We ran LDA+SOC on Ca2PdSe [R-3m] and found that its electron effective mass is 0.11 electron masses.
When CsGaPH [P3m1] is calculated with rMS-RPBEl, the electron effective mass is 0.14 electron masses.
When CsYBiH [P3m1] is calculated with DFT (PBEsol) (remark: doubtful), the electron effective mass is 2.66 electron masses.
We ran r2SCAN meta-GGA on ordered Ba0.5Sr0.5PbO3 [I-42m] (remark: doubtful: the gap is so narrow that the bands may be inverted) and found that its electron effective mass is 0.26 electron masses.
We ran r2SCAN+D3(BJ) on K2TeO3 [P321] and found that its electron effective mass is 1.15 electron masses.
When NiCr2SnO6 [R3] is calculated with r2SCAN+rVV10 (remark: doubtful), the electron effective mass is 2.19 electron masses.
When YTaO4 [I41/amd] is calculated with r2SCAN meta-GGA, the electron effective mass is 0.63 electron masses.
We ran HSE06 hybrid DFT on NaFeO3 [R-3c] (remark: not the ground state) and found that its electron effective mass is 0.32 electron masses.
We ran r2SCAN meta-GGA on ordered ZnS0.4Se0.2Te0.4 [I-4m2] and found that its electron effective mass is 0.15 electron masses.
We ran r2SCAN+D3(BJ)-ATM on ordered Mg0.2Cd0.8Se [R3m] and found that its electron effective mass is 0.12 electron masses.
When Ga6P4AsSb [P3m1] is calculated with HISS, the electron effective mass is 0.20 electron masses.
We ran PBEsol+U on BaZnOSe [P63mc] and found that its electron effective mass is 0.20 electron masses.
When MgScCuTe3 [P21/m] is calculated with DFT (PBEsol) (remark: doubtful: the gap is so narrow that the bands may be inverted), the electron effective mass is 0.39 electron masses.
We ran MVS on RbTaOBr4 [C2] (remark: doubtful) and found that its electron effective mass is 1.62 electron masses.
We ran r2SCAN meta-GGA on GaAlB2As4 [Cm] (remark: doubtful) and found that its electron effective mass is 0.35 electron masses.
When KClF2 [C2/m] is calculated with DFT (PBEsol), the electron effective mass is 1.41 electron masses.